Simulation summary

Sc5Cu2Bi (space group I4/mcm)
functional: r2SCAN
states at Fermi level with spin-orbit coupling: 1.04 per eV per atom

Au6InGa2 (space group C2/c)
functional: r2SCAN
states at Fermi level with spin-orbit coupling: 0.27 per eV per atom

terbium tritelluride (space group Cmcm)
functional: r2SCAN+rVV10
states at Fermi level with spin-orbit coupling: 0.25 per eV per atom

Y4Pd3Pt (space group Pmm2)
functional: r2SCAN
states at Fermi level with spin-orbit coupling: 0.65 per eV per atom

ScTiAu4 (space group P4/mmm)
functional: r2SCAN
states at Fermi level with spin-orbit coupling: 0.39 per eV per atom

Hf2MnFeIr2Al2 (space group P-4m2)
functional: r2SCAN
states at Fermi level with spin-orbit coupling: 0.63 per eV per atom
cohesive energy with spin-orbit coupling: 5.69 eV/atom

BaSr2Au4 (space group I-42d)
functional: r2SCAN
states at Fermi level with spin-orbit coupling: 0.43 per eV per atom

Hf6C (space group P-31m)
functional: r2SCAN
states at Fermi level with spin-orbit coupling: 0.52 per eV per atom
cohesive energy with spin-orbit coupling: 6.53 eV/atom

TiRuRhPt (space group Pmmm)
functional: r2SCAN
states at Fermi level with spin-orbit coupling: 0.83 per eV per atom
cohesive energy with spin-orbit coupling: 5.95 eV/atom

Ba2HfVS6 (space group Fm-3m)
functional: r2SCAN
states at Fermi level with spin-orbit coupling: 0.58 per eV per atom

MgPtZn3 (space group P2_1/m)
functional: r2SCAN
states at Fermi level with spin-orbit coupling: 0.22 per eV per atom
cohesive energy with spin-orbit coupling: 2.63 eV/atom

Pd4Au4Bi (space group I4/mmm)
functional: r2SCAN
states at Fermi level with spin-orbit coupling: 0.36 per eV per atom

HfRh2Sn2 (space group Pmmn)
functional: r2SCAN
states at Fermi level with spin-orbit coupling: 0.42 per eV per atom

Ba2Ag15Sn2 (space group R-3m)
functional: r2SCAN
states at Fermi level with spin-orbit coupling: 0.38 per eV per atom

MnCoIrSn (space group F-43m)
functional: r2SCAN
states at Fermi level with spin-orbit coupling: 0.30 per eV per atom

Ba6Pd2PtAg (space group R3)
functional: r2SCAN
states at Fermi level with spin-orbit coupling: 0.64 per eV per atom